Calculated properties

The complex formed by a S substitutional on N and an Al-site vacancy in 2H-aluminum nitride (charge -1, spin 1/2, about C1 symmetry, nucleus: N with 3 Al at 1.87 to 1.89 Å, with the most spin) was studied in HSE06, where its nitrogen-14 hyperfine interaction tensor eigenvalue closest to zero equals -7.11 MHz, its intermediate-magnitude principal value of the ¹⁴N hyperfine tensor equals -7.20 MHz, its ¹⁴N hyperfine A-tensor eigenvalue with the largest absolute value equals 106 MHz and its core-polarization contribution to the ¹⁴N isotropic hyperfine coupling constant equals -37.3 MHz.